Computed values

r2SCAN on r2SCAN+rVV10 geometries run on (0001) face of hexagonal-phase La2O3 after hydroxylation, with OH at an areal density of 10.0 nm⁻², surface O atom (bonded to H and 2 La, and to Zr of the adsorbate; 0.1 Å above the adsorbate-free surface's top heavy atom) beside the adsorbed product of the step O-H* + Zr(NMe2)4 → O-Zr(NMe2)3* + HNMe2, coverage 0.83 × 10¹⁴ cm⁻² (remark: one of several forms of this termination; the surface is metastable, as it has a lower form; the product may have lower forms; a little less sure, as it converged slowly) finished: Bader charge of O (with the core hole, counting its charge) = -0.83 e
r2SCAN meta-GGA run on rhombohedral perovskite AlLaO3, Hf substituting for Al next to N substituting for O, defect charge of +2 finished: Bader charge of O (one atom 4.6 Å from the defect's centre) = -1.57 e, Bader charge of O (one atom 5.6 Å from the defect's centre) = -1.55 e
r2SCAN meta-GGA run on cubic Y2O3 (space group Ia-3), Ge substituting for Y next to an O vacancy, net charge +3, at the Y lattice position having 6 O atoms 2.25 to 2.33 Å away finished: Bader charge of O (one atom 3.3 Å from the defect's centre) = -1.48 e, Bader charge of O (mean over 2 atoms 3.6 Å from the defect's centre) = -1.47 e, Bader charge of O (one atom 4.1 Å from the defect's centre) = -1.47 e, Bader charge of O (one atom 4.4 Å from the defect's centre) = -1.47 e, Bader charge of O (one atom 4.5 Å from the defect's centre) = -1.46 e, Bader charge of Y (one atom 4.6 Å from the defect's centre) = 2.21 e
r2SCAN meta-GGA run on rutile TiO2 (space group P42/mnm), Ga substituting for Ti next to interstitial H, defect charge of 0 finished: Bader charge of O (one atom 4.3 Å from the defect's centre) = -1.16 e, Bader charge of O (one atom 4.7 Å from the defect's centre) = -1.17 e
r2SCAN on r2SCAN+rVV10 geometries run on hydroxylated (-111) facet of m-HfO2 bearing 2.3 terminal and 2.3 bridging OH groups plus 2.3 adsorbed H2O per nm², O atom (bonded to H and C; donating an H bond to O) of intact adsorbed acetic acid, coverage 0.76 × 10¹⁴ cm⁻² (remark: at best metastable, as a reacted form is lower) finished: Bader charge of O (ground state) = -1.23 e, Bader charge of O (with the core hole, counting its charge) = -0.71 e, adsorbate's gain of Bader electrons with the core hole (which overstates the charge transfer) = 0.18
r2SCAN meta-GGA run on alpha-Al2O3 (space group R-3c), Hf substituting for Al next to Zr substituting for Al, defect charge of -2 finished: Bader charge of O (mean over 2 atoms 1.7 Å from the defect's centre) = -1.56 e, Bader charge of O (one atom 2.5 Å from the defect's centre) = -1.62 e, Bader charge of O (one atom 2.6 Å from the defect's centre) = -1.64 e, Bader charge of Al (one atom 2.6 Å from the defect's centre) = 2.41 e, Bader charge of O (mean over 2 atoms 2.7 Å from the defect's centre) = -1.63 e, Bader charge of Al (one atom 2.9 Å from the defect's centre) = 2.50 e
r2SCAN on r2SCAN+rVV10 geometries run on Si0.5Ge0.5(100) slab with one Si-bound OH and one Ge-bound H per dimer, alternating between the two sides of the row, surface O atom (bonded to Si, and to Zr of the adsorbate; 0.1 Å above the adsorbate-free surface's top heavy atom) beside reacted ZrCp(NMe2)3 (turned into C11H24N3Zr (with H from the slab, on O)), coverage 0.82 × 10¹⁴ cm⁻² (remark: one random arrangement of the alloy; other products may be lower) finished: Bader charge of O (ground state) = -1.50 e, Bader charge of O (with the core hole, counting its charge) = -0.90 e
r2SCAN on r2SCAN+rVV10 geometries run on (111) surface of platinum with 25% of its fcc hollows occupied by oxygen in a 2×2 superstructure, surface O atom (bonded to Pt, and to Ru of the adsorbate; 0.9 Å above the adsorbate-free surface's top heavy atom) beside the adsorbed product of the step RuCp2 → Ru(C5H5)* + C5H5*, coverage 0.94 × 10¹⁴ cm⁻² (remark: the program warned about the relaxation's electronic state; the product may have lower forms) finished: Bader charge of O (ground state) = -0.72 e, Bader charge of O (with the core hole, counting its charge) = -0.58 e
r2SCAN on r2SCAN+rVV10 geometries run on bare (010)-oriented β-Ga2O3 surface, surface O atom (bonded to Ga, and to Zr of the adsorbate; 1.1 Å above the adsorbate-free surface's top heavy atom) beside reacted ZrCl4 (split into Cl3Zr (on Ga and O) and Cl (on Ga)), coverage 0.73 × 10¹⁴ cm⁻² (remark: the surface is metastable, as it has a lower form; other products may be lower) finished: Bader charge of O (ground state) = -1.17 e, Bader charge of O (with the core hole, counting its charge) = -0.72 e
r2SCAN meta-GGA run on α-quartz GeO2 (space group P3121), Hf substituting for Ge next to a Ge vacancy, charge 0, atom: O with 2 O at 1.41 to 1.50 Å and 1 Hf at 2.74 Å, part of the defect finished: Bader charge of O (ground state) = -0.10 e, change in the Bader charge of O (from the perfect crystal) = 1.16 e
r2SCAN meta-GGA run on monoclinic ZrO2 (space group P21/c), Ge on Zr's site next to Nb on Zr's site, charge -1 finished: Bader charge of O (mean over 2 atoms 3.0 Å from the defect's centre) = -1.32 e, Bader charge of O (one atom 3.1 Å from the defect's centre) = -1.24 e, Bader charge of O (one atom 3.3 Å from the defect's centre) = -1.32 e, Bader charge of O (one atom 3.8 Å from the defect's centre) = -1.28 e, Bader charge of O (mean over 2 atoms 3.9 Å from the defect's centre) = -1.31 e, Bader charge of Zr (one atom 4.3 Å from the defect's centre) = 2.66 e
r2SCAN on r2SCAN+rVV10 geometries run on low-cristobalite SiO2 (101) facet terminated by single silanols at 4.9/nm², surface O atom (bonded to Si, and to P of the adsorbate; 0.4 Å below the adsorbate-free surface's top heavy atom) beside the adsorbed product of the step O-H* + P(NMe2)3 → O-P(NMe2)2* + HNMe2, coverage 0.61 × 10¹⁴ cm⁻² (remark: the product may have lower forms) finished: Bader charge of O (ground state) = -1.60 e, Bader charge of O (with the core hole, counting its charge) = -0.92 e
r2SCAN meta-GGA run on sinoite (Si2N2O), Al substituting for Si next to C substituting for N, charge 0, atom: O with 1 Si at 1.59 Å and 1 Al at 1.69 Å, 1.7 Å from the defect finished: Bader charge of O (ground state) = -1.62 e, change in the Bader charge of O (from the perfect crystal) = 0.02 e
r2SCAN on r2SCAN+rVV10 geometries run on amorphous InGaZnO4 with 6.9 OH groups/nm², O atom (in C2H7OSn; bonded to H and Sn; accepting an H bond from O, donating an H bond to O) of the adsorbed product of the step O-SnMe3* + H2O → O-SnMe2(OH)* + CH4 (earlier: SnMe4 binds at O-H and loses Me as CH4), coverage 0.86 × 10¹⁴ cm⁻² (remark: one small patch, and a learned potential made the glass; the surface is metastable, as it has a lower form; the product may have lower forms) finished: Bader charge of O (ground state) = -1.33 e, Bader charge of O (with the core hole, counting its charge) = -0.82 e, adsorbate's gain of Bader electrons with the core hole (which overstates the charge transfer) = 0.18
r2SCAN on r2SCAN+rVV10 geometries run on In2O3(111) (bixbyite, hydroxylated, bridging OH: 3.4 nm⁻²), surface O atom (bonded to 3 In, and to In of the adsorbate; 0.4 Å below the adsorbate-free surface's top heavy atom) beside the adsorbed product of the step O-H* + InMe3 → O-InMe2* + CH4, coverage 0.56 × 10¹⁴ cm⁻² (remark: the product may have lower forms) finished: Bader charge of O (ground state) = -1.29 e, Bader charge of O (with the core hole, counting its charge) = -0.82 e